Formula	Case	Method	Remark	Result
underdense amorphous InGaZnO4 of density 5.53 g/cm³	Ga atom (bonded to 5 O; to 6 O without the defect; 2.73 Å from the defect) at interstitial H (charge +1; as a hydroxyl; nearest metals Zn at 2.5 Å, Ga at 2.7 Å, In at 2.8 Å, Zn at 2.9 Å and Zn at 3.0 Å)	DFT-r2SCAN	such values missed their lab check; a learned potential made the glass	⁷¹Ga quadrupole coupling C_Q (eQV_zz/h) -33.7 MHz; asymmetry parameter of the nuclear quadrupole interaction 0.07
amorphous In-Ga-Zn-O (In:Ga:Zn = 2:2:1)	Ga atom (bonded to 5 O at 1.84 to 2.24 Å), sample 6, generated by quenching, no defect introduced	DFT-r2SCAN	such values missed their lab check; a learned potential made the glass	⁷¹Ga quadrupole coupling C_Q (eQV_zz/h) 16.3 MHz; asymmetry parameter of the nuclear quadrupole interaction 0.71
amorphous In-Ga-Zn-O (In:Ga:Zn = 1:3:2)	Ga atom (bonded to 4 O; 3.96 Å from the defect) at an O vacancy holding one H (charge -1; as H on metal; the missing O was bonded to 1 In, 1 Ga and 1 Zn; nearest metals Zn at 1.8 Å, In at 2.3 Å, Ga at 2.8 Å, Zn at 3.2 Å and Ga at 3.5 Å)	LAK on r2SCAN geometries	such values missed their lab check; a learned potential made the glass; metals trap two of the electrons, and in HSE06 such forms are almost never as stable as charge +1; includes a lasting rearrangement of the glass	⁷¹Ga quadrupole coupling C_Q (eQV_zz/h) -28.4 MHz
amorphous In-Ga-Zn-O (In:Ga:Zn = 1:1:4)	Ga atom (bonded to 4 O; 3.91 Å from the defect) at an O vacancy (charge +2; the missing O was bonded to 1 In, 1 Ga and 1 Zn; nearest metals Ga at 1.9 Å, In at 2.1 Å, Zn at 2.3 Å, Zn at 3.2 Å and Zn at 3.3 Å)	LAK on r2SCAN geometries	such values missed their lab check; a learned potential made the glass; includes a lasting rearrangement of the glass	⁷¹Ga quadrupole coupling C_Q (eQV_zz/h) -9.7 MHz